| Formula | Space group | System | experiment | Method | Remark | Result |
|---|---|---|---|---|---|---|
| Ta2W3S10 | Cm, #8 | free-standing 2D crystal, 1-layer | - | vdW-DF-C09 | doubtful: it includes the strain energy of another functional's geometry | formation energy -1.05 eV/atom |
| Y2HfRh2 | P4/mbm | (100) surface, 10.4 Å film | - | GGA-PBEsol | - | average DOS within approximately ±0.2 eV of the Fermi level 1.004 states/eV per atom |
| rutile VO2 | P42/mnm | - | - | PBEsol+SOC | - | magnetic moment 0.33 μB/atom |
| La2InGa(110) slab | Fm-3m, #225 | 10.8 Å thick | - | HSE | - | calculated bandgap 0.00 eV |
| Ca4Mg3 | R-3 | neutral Ca-on-Mg antisite, 28-atom cell | - | HISS | - | average DOS within approximately ±0.4 eV of the Fermi level 0.702 states/eV per atom |
| alpha-As2Te3 | - | Y_Te defect (site 3 of 3), 1/18 substitution | - | HSE06+D3(BJ) | doubtful: it includes the strain energy of another functional's geometry | ΔE_sub -2.12 eV |
| Y4NbN5(110) slab | I4, #79 | 5.3 Å thick | - | r²SCAN | - | average DOS within approximately ±0.2 eV of the Fermi level 0.364 states/eV per atom |
| Al2AsSb(010) slab | Pmc21, #26 | 21.7 Å thick | - | optB88-vdW | - | γ_surf 0.68 J/m² |
| MnNiS4 | C2/m, #12 | - | - | vdW-DF-cx | doubtful: it includes the strain energy of another functional's geometry | formation energy -0.62 eV/atom |
| Y5Ir4In | P4/mmm, #123 | - | - | r²SCAN-L | - | average DOS within approximately ±0.4 eV of the Fermi level 0.481 states/eV per atom |
| Mg2Si3O8 | C2/m, #12 | - | - | GGA-PBEsol | without LO-TO splitting | highest optical phonon frequency at Γ 814 1/cm |
| CaY2Se4(110) slab | Imma, #74 | 14.5 Å thick | - | WC | - | valence band maximum below the vacuum level 5.22 eV |
| Sr4Bi2O(100) slab | I4mm, #107 | 9.9 Å thick | - | DFT-LDA | - | CBM depth below vacuum 1.96 eV |
| Cr2GaSe4 | Fd-3m, #227 | Ga_Se[0] defect, 28-atom simulation cell | - | GGA-PBEsol | - | average DOS within approximately ±0.4 eV of the Fermi level 0.408 states/eV per atom; spin polarization around the Fermi energy 16.08 %; total magnetization of the cell 25.86 μ_B; largest local magnetic moment (spin contribution) 3.107 μ_B |
| Ru2Al3 | I4/mmm, #139 | Li_Ru defect, 10% Li substitution | - | r²SCAN | - | average DOS within approximately ±0.4 eV of the Fermi level 0.288 states/eV per atom |
| YSc4AlN6 | Pm, #6 | V_N[0] defect (next to 6 Sc), supercell size: 24 atoms, reference: pure elements | - | GGA-PBEsol | doubtful: it relaxed to a cell whose proportions differ from the given one's by over 8% | defect formation enthalpy ΔH_f 3.82 eV |
| Nb4CrSi3 | - | (101)-cut slab, t ≈ 9 Å, outermost Nb atoms replaced with Ta | - | HSE | - | work function φ 4.26 eV |
| Zr2Sn(001) slab | Pnma, #62 | 18.2 Å thick | - | SG4 | - | average DOS within approximately ±0.2 eV of the Fermi level 0.984 states/eV per atom |
| MoPtNi2 | I-4m2 | (100) surface, 7.3 Å film | - | GGA-PBEsol | - | work function φ 5.09 eV |
| Hf4RhPd | Cmmm, #65 | - | - | PET-OMat-S (machine-learned potential) | without LO-TO splitting | highest optical phonon frequency at Γ 173 1/cm |
| Ti4CoIr3Ge4 | Pm | - | - | HSE | - | calculated bandgap 0.00 eV |
| Ag5InSn | P4/mmm, #123 | Ga_Sn defect, 1/4 substitution | - | r²SCAN | doubtful | average DOS within approximately ±0.4 eV of the Fermi level 0.364 states/eV per atom |
| ZrTe | P-6m2 | P substituting for Te, 1 in 18 | - | rMS-RPBEl | doubtful: it includes the strain energy of another functional's geometry | ΔE_sub -0.40 eV |
| Cr3Ir | Pm-3n | Sn substituting for Ir, 1 in 8 | - | HSE | - | average DOS within approximately ±0.4 eV of the Fermi level 0.754 states/eV per atom |
| edgarite (Nb3FeS6) | P6322 | - | ordered moment = 3.8 μB (for Fe, 4.2 K) | v2-sregTM | doubtful: the result may owe much to the strain of another method's geometry | average DOS within approximately ±0.4 eV of the Fermi level 0.269 states/eV per atom; spin polarization around the Fermi energy 42.91 %; largest local magnetic moment (spin contribution) 1.100 μ_B |
| Sc2AsSe | R-3m, #166 | - | - | OFR2 | - | calculated bandgap 0.00 eV |
| In2SbTe | P4/mmm | neutral In vacancy (next to 4 Sb and 2 Te), 32-atom cell, from the pure elements | - | r²SCAN | doubtful | defect formation enthalpy ΔH_f 0.95 eV |
| Cs2PdSe2 | Pbam, #55 | - | - | MACE-MPA-0 (machine-learned potential) | - | Debye temperature derived from elastic moduli 149.9 K |
| Bi6Sb4SeS | C2/m, #12 | - | - | r²SCAN+rVV10 | - | mean atomic volume 29.9 A^3/atom |
| Ca6Ag16N | Im-3m, #229 | V_Ag[0] defect (6-fold site), supercell size: 46 atoms, reference: pure elements | - | r²SCAN | - | defect formation enthalpy ΔH_f 0.72 eV |
| YTlP2Se6 | P21, #4 | Cl_Se defect (site 6 of 6), 4.17% Cl substitution | - | GGA-PBEsol | - | total magnetization of the cell 1 μ_B; largest local magnetic moment (spin contribution) 0.140 μ_B |
| Pd6SnTe2(100) slab | I4mm, #107 | 4.0 Å thick | - | HSE12s | doubtful: it includes the strain energy of another functional's geometry | γ_surf 0.86 J/m² |